Simulation summary

orthorhombic YMnInSe<sub>3</sub> (Cmcm)
functional: r²SCAN+rVV10
net magnetic moment μ: 0.00 μB/atom

PtIn6Si2O9 (Fm-3m)
functional: DFT-r2SCAN
r2SCAN gap without SOC: 2.21 eV

C17H15ClO2 (P21)
functional: r²SCAN+rVV10
energy separation ΔE to the next valence band: 0.00 eV

MgCu6Ge2 (P4/mmm)
functional: DFT-r2SCAN
ε<sub>2</sub>^inter(3 eV): 14
ε<sub>2</sub>^inter(5 eV): 6.6